We ran HSE06 on AgSbS in C2/m and found that its calculated minimum direct energy gap is 0.660 eV.

When RbLiSO4 in F-43m (on the lattice of CsLiSO4) is calculated with HSE06, the calculated minimum direct energy gap is 6.630 eV.

When BaO₂ in Cmcm is calculated with LDA, the calculated minimum direct energy gap is 2.616 eV.

We ran HISS on Ga5P3As2 in Imm2 (on the lattice of In5P3As2) and found that its calculated minimum direct energy gap is 0.506 eV. Measurements on GaP0.6As0.4 (alloy, F-43m) find a smallest direct gap of 2.16 eV (polycrystal, 1e+17 carriers per cm³, 300 K, electroreflectance).